First-principles data

Compound & Space group & Functional & Result \\
\hline
SiGe & P63/mmc & RPBE & near-Fermi-level density of states (DOS, window half-width ≈ 0.2 eV) 0.376 states/eV per atom; average Fermi velocity 11.44 10⁵ m/s; Hill-averaged shear modulus G$_{H}$ 22.18 GPa; VRH Young's modulus 59.33 GPa; energy relative to the P3m1 phase 348.4 meV per atom \\
tetragonal ordered PbSi$_{1.5}$Ge$_{2.5}$ & I$\bar{4}$m2 & PET-MAD-S 1.6 (machine-learned potential) & lowest zone-center optical phonon frequency (negative if imaginary) 34.57 cm^-1 \\